Computed values

InGaP2(112) [zincblende (110)]/RbDyO2(10-11) junction / r2SCAN+rVV10 / work per unit area to separate the interface into two free surfaces 0.809 J/m2 / smallest cross-interface atomic separation 1.85 Å / interface dipole 3.15 eV
V3B2(100) on SrH2(100) / r2SCAN+rVV10 with HSE06 band edges (remark: this method failed a lab check: a barrier's change between two metals on one substrate) / Ec − EF at the interface 0.603 eV / EF − Ev at the interface 3.61 eV
InGaAs (In fraction 0.1875)/GaAsP (P fraction 0.1875) heterostructure on GaAs(001) / HSE06 + spin-orbit coupling / barrier height for electrons going from the first layer to the second layer 0.290 eV / barrier height for holes going from the first layer to the second layer 0.134 eV / computed band gap of the first layer 1.03 eV / computed band gap of the second layer 1.46 eV
La3Hf/a-HfO2 / r2SCAN meta-GGA (remark: a learned potential made the glass; this method failed a lab check: effective work function on HfO₂) / effective workfunction Φ_eff 3.33 eV
NdScO3(101)/GaAs(100) junction, fit 2 / r2SCAN+rVV10 / work per unit area to separate the interface into two free surfaces 1.54 J/m2 / smallest cross-interface atomic separation 1.85 Å / interface dipole -1.72 eV
MnIr(110)/Sb(0001) junction / r2SCAN+rVV10 / work per unit area to separate the interface into two free surfaces 2.25 J/m2 / smallest cross-interface atomic separation 2.67 Å / contact potential difference V_CPD 0.628 eV
P-3m1 HfTe2(0001) on F-43m AlAs(110) / r2SCAN+rVV10 (remark: this method failed a lab check: work of separation) / work per unit area to separate the interface into two free surfaces 0.220 J/m2
InOBr/BiTeI heterobilayer / HSE06 with r2SCAN's spin-orbit shift / computed band gap of the bottom layer 1.17 eV / computed band gap of the top layer 3.65 eV
TiN(100) on Sb2TeSe2(0001) / r2SCAN+rVV10 with HSE06 band edges (remark: this method failed a lab check: a barrier's change between two metals on one substrate) / EF − Ev at the interface 0.845 eV
Sr2Ge(001)/SrO(100) junction / r2SCAN+rVV10 / work per unit area to separate the interface into two free surfaces 0.507 J/m2 / smallest cross-interface atomic separation 2.57 Å / interface dipole 1.44 eV
KTbS2(10-14)/BAs(110) junction / r2SCAN+rVV10 / work per unit area to separate the interface into two free surfaces 0.404 J/m2 / smallest cross-interface atomic separation 1.97 Å / interface dipole -1.02 eV
AlInN2(100) [wurtzite (11-20)]/CaBr2(110) heterojunction / r2SCAN+rVV10 with HSE06 band edges / barrier height for holes going from the film to the substrate 1.06 eV / barrier height for electrons going from the substrate to the film -2.32 eV
As(0001)/MoSe2(0001) junction / r2SCAN+rVV10 / smallest cross-interface atomic separation 3.49 Å / interface dipole 0.135 eV
C2/c Nb2O5(001) on P-1 Te3SeO8(001) / r2SCAN+rVV10 / work per unit area to separate the interface into two free surfaces 0.648 J/m2 / smallest cross-interface atomic separation 2.22 Å / interface dipole 1.53 eV
Cmcm NbB(001) on Pmmn Ag3Sn(001) / r2SCAN+rVV10 / work per unit area to separate the interface into two free surfaces 2.41 J/m2 / smallest cross-interface atomic separation 2.27 Å / contact potential difference V_CPD -0.888 eV
MoY/a-Al2O3 / r2SCAN meta-GGA (remark: a learned potential made the glass) / Φm of the separated electrode 2.90 eV / unrelaxed work of separation 2.98 J/m2
InGaN2(010) [wurtzite (10-10)]/NaLuS2(10-14) junction / r2SCAN+rVV10 / work per unit area to separate the interface into two free surfaces 0.963 J/m2 / smallest cross-interface atomic separation 2.25 Å / interface dipole 0.394 eV
AlOCl/SnSe2 heterobilayer / r2SCAN+rVV10 with HSE06 band edges (remark: this method failed a lab check: barrier for holes) / barrier height for holes going from the bottom layer to the top layer 2.40 eV
interface between Cu(111) and MgCO3(10−14) (calcite structure) / r2SCAN+rVV10 / interface spacing 2.33 Å
Pd(111) on YOF(0001) (rhombohedral oxyfluoride structure) / r2SCAN+rVV10 with HSE06 band edges / Ec − EF at the interface 3.79 eV
I4/mmm Rb2HgO2(001) on Immm CsS(101), fit 2 / r2SCAN+rVV10 with HSE06 band edges / barrier height for holes going from the film to the substrate -0.501 eV / barrier height for electrons going from the substrate to the film 0.189 eV
AlN(10-10)/trigonal SiO2(10-10) junction, fit 2 / r2SCAN+rVV10 / smallest cross-interface atomic separation 1.72 Å
CdZnTe2(001) covered by NiSi2 / r2SCAN with HSE06 band edges (remark: this method failed a lab check: a barrier's change between two contacts on one III–V crystal; this method failed a lab check: a barrier's change between two nitrides or other such compounds on Si or Ge) / Ec − EF at the interface 0.685 eV / EF − Ev at the interface 0.792 eV
interface between Cu(111) and CaO(001) (rock salt structure) / r2SCAN+rVV10 (remark: this method failed a lab check: a work of adhesion's change between two substrates) / reversible work per unit area to separate the interface into two free surfaces 0.850 J/m2 / effective work of adhesion min(W_sep, 2γ_metal) 0.845 J/m2 / contact angle (CA) 123 °